| Crystal | Symmetry | System | Functional | Remark | Result |
|---|---|---|---|---|---|
| cubic titanium carbide | Fm-3m | Re incorporated on the Ti sublattice | r2SCAN | not checked against measurements | solution energy (against bulk Re and bulk Ti) 2.01 eV |
| amorphous Ga2O3 | - | one triplet O2 molecule, at one cell's lowest site, centred 2.13 Å from the nearest atom of the undisturbed glass, closest contact O to O 2.50 Å | PBE0-D3(BJ) on r2SCAN+rVV10 geometries | not checked against measurements; a learned potential made the glass; bonds of the glass change; the search can miss sites where the gas takes an electron or reacts | solution energy (from the free gas, negative if bound) 0.89 eV |
| TiSi2 | Cmcm | Co on Ti's site, rich limits set by the pure elements or spontaneous vacancies, ignoring other compounds | optB86b-vdW on r2SCAN geometries | not checked against measurements | solution energy (Ti-rich, Co from bulk Co) 2.33 eV; solution energy (Si-rich, Co from bulk Co) 0.63 eV |
| hexagonal molybdenum monocarbide | P-6m2 | Cd incorporated on the C sublattice, chemical potentials bounded by the elemental phases or spontaneous vacancy formation, competing compounds not considered | RPBE on r2SCAN geometries | not checked against measurements | solution energy (Mo-rich, Cd from bulk Cd) 9.14 eV; solution energy (C-rich, Cd from bulk Cd) 9.51 eV |
| orthorhombic titanium monosilicide | Pnma | Sn incorporated on the Ti sublattice, chemical potentials bounded by the elemental phases or spontaneous vacancy formation, competing compounds not considered | PBEsol on r2SCAN geometries | not checked against measurements | solution energy (Ti-rich, Sn from bulk Sn) 4.61 eV; solution energy (Si-rich, Sn from bulk Sn) 2.90 eV |
| NiSi2 | Fm-3m | V on Ni's site, rich limits set by the pure elements or spontaneous vacancies, ignoring other compounds | RPBE on r2SCAN geometries | not checked against measurements | solution energy (Ni-rich, V from bulk V) 1.28 eV; solution energy (Si-rich, V from bulk V) 0.34 eV |
| W | Pm-3n | interstitial S, most stable site, S next to 5 W, S taken from S2 gas | PBEsol on rescaled r2SCAN geometries | not checked against measurements | solution energy (without zero-point energy) 2.77 eV; solution energy (with zero-point energy from r2SCAN) 2.84 eV |
| tetragonal niobium trialuminide | I4/mmm | Pt incorporated on the Nb sublattice | RPBE on r2SCAN geometries | not checked against measurements | solution energy (against bulk Pt and bulk Nb) 0.31 eV |
| tetragonal CNTi2 | I41/amd | Pd incorporated on the C sublattice, atomically ordered alloy | RPBE on r2SCAN geometries | not checked against measurements | solution energy (against bulk Pd and diamond) 4.54 eV |
| B interstitial in a-WSi2 | - | largest interstitial voids as initial sites, relaxed, arithmetic mean over sites | RPBE on r2SCAN geometries | not checked against measurements; a learned potential made the glass | solution energy (against bulk B) 0.40 eV |
| Ni3Si | Pm-3m | interstitial P, most stable site, P taken from PH3 with release of H2 | PBEsol on rescaled r2SCAN geometries | not checked against measurements; the small cell strains the interstitial, raising its energy | solution energy (without zero-point energy) 2.74 eV; solution energy (with zero-point energy from r2SCAN) 2.58 eV |
| orthorhombic iridium monosilicide | Pnma | Ar interstitial, most stable site, Ar next to 4 Ir and 5 Si, host Si/Ir displaced off the lattice sites, Ar taken from Ar gas | r2SCAN | not checked against measurements; the small cell strains the interstitial, raising its energy | solution energy (without zero-point energy) 8.05 eV; solution energy (with zero-point energy) 8.09 eV |
| additional Ir atom in organosilicate glass (SiCOH) with a 25% fraction of CH2 bridging groups | - | q = 0, average of the lowest-energy sites of the cells | r2SCAN+rVV10 on r2SCAN geometries | not checked against measurements; the glass is a bond-switching model | solution energy (against bulk Ir) 3.73 eV; solution energy (against a free Ir atom) -3.84 eV |
| hexagonal Ta2AlC (tantalum aluminum carbide) | P63/mmc | F trapped at a vacancy of Ta, F coordinated by 3 Al and 1 Ta, vacancy formation energy included, F from HF releasing H2, removed Ta referenced to elemental Ta | PBEsol on rescaled r2SCAN geometries | not checked against measurements | solution energy (without zero-point energy) 3.39 eV; solution energy (with zero-point energy from r2SCAN) 3.32 eV |
| hexagonal titanium diboride | P6/mmm | Os interstitial | r2SCAN | not checked against measurements; may not be converged with the cell's size; it pushes an atom of B off its site | solution energy (against bulk Os) 11.69 eV |
| tetragonal TiTaN2 (titanium tantalum nitride) | I41/amd | Be incorporated on the N sublattice, atomically ordered alloy | optB86b-vdW on r2SCAN geometries | not checked against measurements | solution energy (against bulk Be and N2) 4.13 eV |